According to DFT (LDA), Ag substituting for Mg (AgMg) (16-fold site) in Al12ScMg16 [I-43m, no. 217] (site fraction 1/16) has a density of states within about 0.4 eV of the Fermi level of 0.361 states/eV per atom. According to PBE+D3(BJ), Cd4MgSe5 [R3m, no. 160] has a hole mass (harmonic mean over directions) of 0.217 m_e. At the DFT (LDA) level, the (010) surface of TiCoSi [Pnma] (7.3 Å film) shows a work function of 4.66 eV. According to DFT-PBE, the (010) facet of VTiO4 [Cmmm, no. 65] (6.6 Å thin film) has a largest spin moment on one atom of 0.756 μB. At the RPBE level, neutral H in an interstitial position (H_i) in graphite (carbon) [P63/mmc, no. 194] (36-atom supercell, referenced to the pure elements) (remark: doubtful: it includes the strain energy of another functional's geometry) shows a formation energy of 1.76 eV. At the MACE-MPA-0 (machine-learned potential) level, the (010) facet of D011 nickel trialuminide (7.3 Å thin film) shows a surface energy of 1.45 J/m2. According to DFT-PBEsol, Al3CuNi [P3m1, no. 156] has a volume of 14.0 Å³/atom. According to DFT-PBEsol, Ni2Pd2GeSi3 [Pm] has a formation energy of -0.52 eV/atom. According to DFT-PBEsol, Cs2PdPt2Se4 [Fmmm] has a highest zone-centre vibration of the computed cell of 245.9 cm⁻¹ and an energy of mixing from Cs2Pd3Se4 and Cs2Pt3Se4 in the Fmmm structure of -3.803 meV/atom. According to DFT-PBEsol, the (001) surface of LiAlO2 [P41212] (6.3 Å film) has a mean distance to the nearest neighbour of 1.737 Å, a distance between the film's outermost nuclei of 4.921 Å and a shortest distance between two atoms of 1.671 Å. According to LAK, P substituting for Te (PTe) (next to 2 Bi and 1 Sb) in a sheet of BiSbSTe2 (12.5% P-doped) (remark: doubtful) has a work function of 5.05 eV. According to DFT-PBEsol, C substituting for N (CN) (next to 2 Hf and 4 Zr) in ZrHfN2 [P4/mmm, no. 123] (+1% biaxial strain in the (001) plane, 1/16 doping) has a density of states within about 0.4 eV of the Fermi level of 0.303 states/eV per atom.